- tetragonal Ag2ZnGeTe4 (space group I-42m): r2SCAN+rVV10 density of states at the Fermi level with spin-orbit coupling 0.04 per eV per atom